DFT results

Calculations on the reaction O-H* + Mo(NtBu)2(NMe2)2 → O-Mo(NtBu)2(NMe2)* + HNMe2 (Mo(NtBu)2(NMe2)2 = bis(tert-butylimido)bis(dimethylamido)molybdenum) at a full inhibitor layer of butylphosphonic acid (bound by BuPO3H2 + OH* → PC4H10O3* + H2O; 3.4 per nm²) on amorphous SiO2 with 4.1 OH per nm² (1.45 nm² cell, gas at 10 Pa) with transition-state theory on r2SCAN+rVV10 (remark: not checked against measurements; from a constrained structure, not a true saddle; one patch of a glass that a learned potential made; the final products' energy is unknown; the slab has a lower form; with estimated vibrations) yield a log10(r_net / s⁻¹) per site at 150 °C, competing reactions neglected of -54.8, a log10(r_net / s⁻¹) per site at 250 °C, competing reactions neglected of -45.9 and a log10(r_net / s⁻¹) per site at 350 °C, competing reactions neglected of -39.8.

With transition-state theory on optB88-vdW//r2SCAN+rVV10, we obtain for the reaction [C4H7O]* + Hf(NEtMe)4 → NEtMe* + [C4H7O]Hf(NEtMe)3* (Hf(NEtMe)4 = tetrakis(ethylmethylamido)hafnium) at a full inhibitor layer of butanal (bound by butanal → C4H7O* + ½ H2; 4.0 per nm²), less one molecule per cell, on bare W(110) (1.48 nm² cell, gas at 10 Pa) (remark: not checked against measurements; from a constrained structure, not a true saddle; the product can fall back, so it assumes a further step that takes 1 s; with estimated vibrations) a log10(r_net / s⁻¹) per site at 150 °C, competing reactions neglected of -20.9, a log10(r_net / s⁻¹) per site at 250 °C, competing reactions neglected of -18.3 and a log10(r_net / s⁻¹) per site at 350 °C, competing reactions neglected of -17.9.

Calculations on the reaction GeCl4 → GeCl3* + Cl* on Si(100) (2×1) reconstructed surface with every dimer atom capped by one H (1.18 nm² supercell, gas pressure 10 Pa) with transition-state theory on optB88-vdW//r2SCAN+rVV10 (remark: r2SCAN+rVV10 missed its lab check on sticking probabilities; with estimated vibrations) yield a log10(r_net / s⁻¹) per site at 150 °C, competing reactions neglected of -19.8, a log10(r_net / s⁻¹) per site at 250 °C, competing reactions neglected of -15.9, a log10(r_net / s⁻¹) per site at 350 °C, competing reactions neglected of -13.2 and a log10(r_net / s⁻¹) per site at 450 °C, competing reactions neglected of -11.3.

With transition-state theory on optB88-vdW//r2SCAN+rVV10, we obtain for the reaction MoCl5 → MoCl4* + Cl* on bare Mo(110) surface (1.12 nm² supercell, gas pressure 10 Pa) (remark: r2SCAN+rVV10 missed its lab check on sticking probabilities; a lower, reacted state exists; an upper limit; its electronic state is in doubt; no saddle was found) a log10(r_net / s⁻¹) per site at 150 °C, competing reactions neglected of 4.2, a log10(r_net / s⁻¹) per site at 250 °C, competing reactions neglected of 4.1, a log10(r_net / s⁻¹) per site at 350 °C, competing reactions neglected of 4.1 and a log10(r_net / s⁻¹) per site at 450 °C, competing reactions neglected of 4.1.

Calculations on the reaction O-[C4H12NSi]* + MoO2Cl2 → O-MoOCl2(O[C4H12NSi])* at a full inhibitor layer of bis(dimethylamino)dimethylsilane (bound by SiMe2(NMe2)2 + H* → SiC4H12N* + C2H7N; 2.0 per nm²) on amorphous TiO2 with 4.1 OH per 100 Å² of surface (1.46 nm² supercell, gas pressure 10 Pa) with transition-state theory on HSE06-D3(BJ)//r2SCAN+rVV10 (remark: not checked against measurements; one patch of a glass that a learned potential made; the product can fall back, so it assumes a further step that takes 1 s; with estimated vibrations) yield a log10(r_net / s⁻¹) per site at 250 °C, competing reactions neglected of -3.3, a log10(r_net / s⁻¹) per site at 400 °C, competing reactions neglected of -5.7 and a log10(r_net / s⁻¹) per site at 550 °C, competing reactions neglected of -7.2.

Calculations on the reaction O-[C3H9Si]* + MoOCl4 → O-MoOCl3* + [C3H9Si]Cl at a full inhibitor layer of (dimethylamino)trimethylsilane (bound by SiMe3(NMe2) + H* → SiC3H9* + C2H7N; 2.7 per nm²), less one molecule per cell, on amorphous Al2O3 with 7.2 OH per nm² (1.11 nm² cell, gas at 10 Pa) with transition-state theory on r2SCAN+rVV10 (remark: not checked against measurements; one patch of a glass that a learned potential made; the slab has a lower form; with estimated vibrations) yield a log10(r_net / s⁻¹) per site at 250 °C, competing reactions neglected of -3.1, a log10(r_net / s⁻¹) per site at 400 °C, competing reactions neglected of -2.5 and a log10(r_net / s⁻¹) per site at 550 °C, competing reactions neglected of -2.2.

Calculations on the reaction Hf(NMe2)4 → Hf(NMe2)3* + NMe2* (Hf(NMe2)4 = tetrakis(dimethylamido)hafnium) at a full inhibitor layer of acetic acid (bound by AcOH → C2H3O2* + ½ H2; 6.8 per nm²) on bare Co(0001) surface (1.47 nm² supercell, gas pressure 10 Pa) with transition-state theory on r2SCAN+rVV10 (remark: not checked against measurements; a structure isn't fully relaxed; from a constrained structure, not a true saddle; the final products' energy is unknown; the inhibitors move aside, over an unknown barrier; with estimated vibrations) yield a log10(r_net / s⁻¹) per site at 150 °C, competing reactions neglected of -36.9, a log10(r_net / s⁻¹) per site at 250 °C, competing reactions neglected of -30.9 and a log10(r_net / s⁻¹) per site at 350 °C, competing reactions neglected of -26.8.

Calculations on the reaction O-H* + MoO2Cl2 → O-MoO2Cl* + HCl at a full inhibitor layer of butylphosphonic acid (bound by BuPO3H2 + OH* → PC4H10O3* + H2O; 3.4 per nm²), less one molecule per cell, on a-MoO3 surface (4.1 OH nm⁻²) representing the native oxide of molybdenum (1.46 nm² supercell, gas pressure 10 Pa) with transition-state theory on HSE06-D3(BJ)//r2SCAN+rVV10 (remark: not checked against measurements; from a constrained structure, not a true saddle; one patch of a glass that a learned potential made; the products lie above the transition state; the reference layer relaxed to a lower form; with estimated vibrations) yield a log10(r_net / s⁻¹) per site at 250 °C, competing reactions neglected of -3.3, a log10(r_net / s⁻¹) per site at 400 °C, competing reactions neglected of -2.8 and a log10(r_net / s⁻¹) per site at 550 °C, competing reactions neglected of -2.4.

With transition-state theory on rev-vdW-DF2//r2SCAN+rVV10, we obtain for the reaction [C2H3N3]* + Ru(tmm)(CO)3 → [C2H3N3]Ru(tmm)(CO)2* + CO (Ru(tmm)(CO)3 = tricarbonyl(trimethylenemethane)ruthenium) at a full inhibitor layer of 1,2,4-triazole (bound by triazole → C2H3N3*; 3.8 per nm²) on bare Ru(0001) surface (1.57 nm² supercell, gas pressure 10 Pa) (remark: not checked against measurements; from a constrained structure, not a true saddle; the separated products may be too high; with estimated vibrations) a log10(r_net / s⁻¹) per site at 150 °C, competing reactions neglected of -15.1, a log10(r_net / s⁻¹) per site at 250 °C, competing reactions neglected of -12.5 and a log10(r_net / s⁻¹) per site at 350 °C, competing reactions neglected of -10.6.

Calculations on the reaction [C4H9S]* + W(CO)6 → [C4H9S]W(CO)5* + CO at a full inhibitor layer of butanethiol (bound by BuSH → C4H9S* + ½ H2; 5.6 per nm²), less one molecule per cell, on clean (100) surface of TiN (1.78 nm² supercell, gas pressure 10 Pa) with transition-state theory on r2SCAN+rVV10 (remark: not checked against measurements; a higher saddle may lie on the way; a structure isn't fully relaxed; an unconfirmed saddle; other bonds change too; the reference layer relaxed to a lower form; the separated products may be too high; with estimated vibrations) yield a log10(r_net / s⁻¹) per site at 150 °C, competing reactions neglected of -32.1, a log10(r_net / s⁻¹) per site at 250 °C, competing reactions neglected of -26.4 and a log10(r_net / s⁻¹) per site at 350 °C, competing reactions neglected of -22.4.

Calculations on the reaction N-H* + MoCl5 → N-MoCl4* + HCl at a full inhibitor layer of acetic acid (bound by AcOH + NH2* → C2H3O2* + NH3; 4.3 per nm²) on amorphous Si3N4 surface with 4.3 NH2 nm⁻² and 4.3 NH nm⁻² (1.16 nm² supercell, gas pressure 10 Pa) with transition-state theory on HSE06-D3(BJ)//r2SCAN+rVV10 (remark: not checked against measurements; a higher saddle may lie on the way; from a constrained structure, not a true saddle; its edge-sharing tetrahedra may be unusually reactive; one patch of a glass that a learned potential made; the by-product is still bonded; the slab has a lower form; with estimated vibrations) yield a log10(r_net / s⁻¹) per site at 250 °C, competing reactions neglected of 3.5, a log10(r_net / s⁻¹) per site at 400 °C, competing reactions neglected of 2.3 and a log10(r_net / s⁻¹) per site at 550 °C, competing reactions neglected of 1.6.

With transition-state theory on HSE06-D3(BJ)//r2SCAN+rVV10, we obtain for the reaction O-H* + HfCpCl3 → O-Hf(C5H5)Cl2* + HCl (HfCpCl3 = trichloro(cyclopentadienyl)hafnium) on amorphous Ta2O5 with 4.7 OH per 100 Å² of surface (1.27 nm² supercell, gas pressure 10 Pa) (remark: r2SCAN+rVV10 missed its lab check on sticking probabilities; includes a surface proton's move; one patch of a glass that a learned potential made; other bonds change too; the slab has a lower form; with estimated vibrations) a log10(r_net / s⁻¹) per site at 150 °C, competing reactions neglected of 3.0, a log10(r_net / s⁻¹) per site at 250 °C, competing reactions neglected of 4.0, a log10(r_net / s⁻¹) per site at 350 °C, competing reactions neglected of 4.0 and a log10(r_net / s⁻¹) per site at 450 °C, competing reactions neglected of 4.0.

Calculations on the reaction [C4H9O3P]H* + MoCl5 → [C4H9O3P]MoCl4* + HCl at a full inhibitor layer of butylphosphonic acid (bound by BuPO3H2 → PC4H10O3* + ½ H2; 5.4 per nm²) on bare Cu(111) surface (1.48 nm² supercell, gas pressure 10 Pa) with transition-state theory on rev-vdW-DF2//r2SCAN+rVV10 (remark: not checked against measurements; from a constrained structure, not a true saddle; the adsorbed precursor is ionized, so this holds only at about one per cell; the final products' energy is unknown; with estimated vibrations) yield a log10(r_net / s⁻¹) per site at 250 °C, competing reactions neglected of -30.2, a log10(r_net / s⁻¹) per site at 400 °C, competing reactions neglected of -23.6 and a log10(r_net / s⁻¹) per site at 550 °C, competing reactions neglected of -19.3.

Calculations on the reaction HfCl4 → HfCl3* + Cl* on bare TiC(100) (1.21 nm² cell, gas at 10 Pa) with transition-state theory on optB88-vdW//r2SCAN+rVV10 (remark: r2SCAN+rVV10 missed its lab check on sticking probabilities; the product can fall back, so it assumes a further step that takes 1 s) yield a log10(r_net / s⁻¹) per site at 150 °C, competing reactions neglected of -16.1, a log10(r_net / s⁻¹) per site at 250 °C, competing reactions neglected of -12.7, a log10(r_net / s⁻¹) per site at 350 °C, competing reactions neglected of -10.5 and a log10(r_net / s⁻¹) per site at 450 °C, competing reactions neglected of -8.8.

Calculations on the reaction O-H* + Ru(tmm)(CO)3 → O-Ru(CO)3(tmm·H)* (Ru(tmm)(CO)3 = tricarbonyl(trimethylenemethane)ruthenium) on amorphous Si2N2O with 1.7 NH2, 3.4 OH and 3.4 NH per nm² (1.18 nm² cell, gas at 10 Pa) with transition-state theory on optB88-vdW//r2SCAN+rVV10 (remark: r2SCAN+rVV10 missed its lab check on sticking probabilities; its edge-sharing tetrahedra may be unusually reactive; one patch of a glass that a learned potential made; the product can fall back, so it assumes a further step that takes 1 s; the slab has a lower form) yield a log10(r_net / s⁻¹) per site at 150 °C, competing reactions neglected of -6.6, a log10(r_net / s⁻¹) per site at 250 °C, competing reactions neglected of -8.1, a log10(r_net / s⁻¹) per site at 350 °C, competing reactions neglected of -9.0 and a log10(r_net / s⁻¹) per site at 450 °C, competing reactions neglected of -9.7.

Calculations on the reaction O-H* + HfCp(NMe2)3 → O-Hf(C5H5)(NMe2)2* + HNMe2 (HfCp(NMe2)3 = (cyclopentadienyl)tris(dimethylamido)hafnium) at a full inhibitor layer of pivalic acid (bound by tBuCOOH + OH* → C5H9O2* + H2O; 3.3 per nm²), less one molecule per cell, on amorphous HfO2 with 6.7 OH per nm² (1.19 nm² cell, gas at 10 Pa) with transition-state theory on HSE06-D3(BJ)//r2SCAN+rVV10 (remark: not checked against measurements; one patch of a glass that a learned potential made; with estimated vibrations) yield a log10(r_net / s⁻¹) per site at 150 °C, competing reactions neglected of -21.4, a log10(r_net / s⁻¹) per site at 250 °C, competing reactions neglected of -18.7 and a log10(r_net / s⁻¹) per site at 350 °C, competing reactions neglected of -16.8.

Calculations on the reaction MoOF4 → MoOF3* + F* on amorphous WO3 with 4.1 OH per nm² (a model of tungsten's native oxide) (1.46 nm² cell, gas at 10 Pa) with transition-state theory on r2SCAN+rVV10 (remark: this method missed its lab check on sticking probabilities; one patch of a glass that a learned potential made; other bonds change too; the product can fall back, so it assumes a further step that takes 1 s; with estimated vibrations) yield a log10(r_net / s⁻¹) per site at 150 °C, competing reactions neglected of -3.4, a log10(r_net / s⁻¹) per site at 250 °C, competing reactions neglected of -5.2, a log10(r_net / s⁻¹) per site at 350 °C, competing reactions neglected of -6.5 and a log10(r_net / s⁻¹) per site at 450 °C, competing reactions neglected of -7.4.